Calculated properties

NbMoSe4 (space group P-3m1) (+1.5% [11-20] uniaxial strain, lateral dimensions fixed) was studied in r2SCAN+D3(BJ), where its average distance from each atom to its closest neighbor equals 2.561 Å, its minimum first-shell distance around Mo equals 2.542 Å and its largest Mo–ligand distance in the first coordination shell equals 2.554 Å.
Ta11Cr (space group Cmmm) (+2.4% biaxial strain parallel to (001), zero out-of-plane strain) was studied in DFT-r2SCAN, where its average distance from each atom to its closest neighbor equals 2.830 Å, its minimum first-shell distance around Cr equals 2.780 Å and its largest Cr–ligand distance in the first coordination shell equals 2.843 Å.